Relaxed structures from a DFT study of a free-standing (100) film of 6 cation layers cut from non-polar orthorhombic (Pbcn) Hf0.5Zr0.5O2; indexed on a 4.9 × 5.7 × 5.2 Å cell, Hf and Zr in alternate planes, bare

They can include metastable forms, forms that only their symmetry keeps from distorting, and reference structures, such as a clean host or a free molecule. Many lattices were held, and may come from another functional. Learned potentials proposed many of the starting structures, and made any amorphous part.

A film (6 Hf, 24 O and 6 Zr atoms), relaxed in r2SCAN+rVV10:
36
Lattice="5.2088 0 0 0 5.6945 0 0 0 28.1" pbc="T T F"
O 2.777 0.671 6.994
O 2.315 3.531 7.004
Zr 3.43 2.294 7.987
Hf 1.682 5.152 8.055
O 0.017 0.567 8.752
O 5.132 3.435 8.788
O 2.508 1.08 9.459
O 2.599 3.935 9.471
Hf 0.994 2.321 10.225
Zr 4.178 5.135 10.221
O 4.861 1.239 11.249
O 0.325 4.078 11.279
O 2.235 2.474 11.89
O 2.939 5.306 11.902
Zr 3.635 1.422 12.931
Hf 1.556 4.259 12.943
O 5.177 2.654 13.785
O 0.052 5.499 13.781
O 2.551 0.226 14.318
O 2.634 3.071 14.314
Hf 1.046 1.465 15.156
Zr 4.177 4.303 15.168
O 4.873 0.418 16.197
O 0.367 3.251 16.209
O 2.278 1.646 16.819
O 2.95 4.485 16.849
Zr 3.633 0.59 17.878
Hf 1.609 3.403 17.874
O 0.004 1.787 18.628
O 0.094 4.642 18.641
O 2.681 2.29 19.311
O 2.585 5.157 19.347
Hf 0.919 0.569 20.044
Zr 4.383 3.426 20.113
O 0.288 2.19 21.097
O 5.033 5.05 21.106
